Within DFT-LDA, UB2C (R-3m) is found to have an attenuation length at a wavelength of 30.4 nm from time-dependent DFT of 21.0 nm, an attenuation length at a wavelength of 58.4 nm from time-dependent DFT of 9.3 nm, a reflectivity at 30.4 nm (TDDFT) of 2.27 % and a reflectivity at 58.4 nm (TDDFT) of 10.7 %.

NbGeAs (P4/nmm) was studied in r2SCAN+rVV10, where its net transport spin polarization along the majority-spin direction equals 0.0 %, its RMS Fermi velocity vF,rms equals 3.69 10⁵ m/s, its minimum plasma frequency over all directions equals 2.55 eV, its ρλ equals 30.9 10⁻¹⁶ Ω m², its ρ × λ (best axis) equals 28.9 10⁻¹⁶ Ω m² and its product of bulk resistivity and mean free path along the least favourable axis equals 35.8 10⁻¹⁶ Ω m².

Within r2SCAN meta-GGA, MoZn2 (Cmcm) is found to have a mean atomic volume of 14.6 Å³/atom.

When GaSe (phase not stated) is measured, the electron mass is 0.17 m_e (in the basal plane, direct-gap conduction band minimum) and the hole mass is 0.5 m_e (density-of-states, approximate value, p-type, Hall constant). Within r2SCAN+rVV10, GaSe (P2/m) is found to have an electron density-of-states effective mass of 0.60 m_e, a minimum directional electron effective mass of 0.33 m_e, an electron effective mass in the heaviest direction of 0.40 m_e, a splitting between the lowest and next conduction bands at the conduction band minimum of 1.36 eV, a density of states effective mass of holes mdh of 2.38 m_e and a mh* along the lightest direction of 0.51 m_e.

In the lab, SnI2 (C2/m) shows a formation enthalpy of -34.3 kcal/mol (298 K). SnI₂ (Pnma) was studied in optB88-vdW, where its formation energy per atom equals -0.51 eV per atom.

Within DFT (PBE), Ba₃NTe (P6₃/mmc) is found to have a largest atom-resolved magnetic moment of 0.02 Bohr magnetons, a Js of 0.03 T and a magnitude of the spin polarisation of the Fermi-level density of states of 22 %.

Within HSE06 hybrid DFT, Sc(CN₂)F (P4/mbm) is found to have a mean atomic volume of 13.7 Å³/atom.

Th₂Si(P₂O₇)₃ (P6₃/m) was studied in r2SCAN meta-GGA, where its mean atomic volume equals 15.2 Å³/atom.

AlSCl (Pmn21) was studied in r2SCAN+rVV10, where its mean atomic volume equals 23.5 Å³/atom.

CdAlBO₄ (I4̄) was studied in r2SCAN meta-GGA, where its magnetic moment equals 0.00 μB per atom.

Cu2ZnZrTe4 (P-42m) was studied in r2SCAN meta-GGA, where its calculated density equals 5.82 g cm⁻³, its energy relative to competing phases equals 47 meV/atom and its atomisation energy per atom equals 3.55 eV per atom.

ordered Mg₀.₂₅Cd₀.₇₅Se (P4̄3m) was studied in r2SCAN+rVV10, where its mean atomic volume equals 27.8 Å³/atom.

Within r2SCAN+rVV10, AuGeSb₂Se₅ (P2/m) is found to have a calculated density of 6.46 g cm⁻³, an energy relative to competing phases of 82 meV/atom and an atomisation energy per atom of 3.18 eV per atom.

Within r2SCAN meta-GGA, TlCuS (P4/nmm) is found to have a mean atomic volume of 21.3 Å³/atom.

Within r2SCAN meta-GGA, TaSeS (Pm) is found to have a mean atomic volume of 22.0 Å³/atom.

AcZnGaH (P3m1) was studied in r2SCAN meta-GGA, where its formation energy per atom equals -0.52 eV per atom.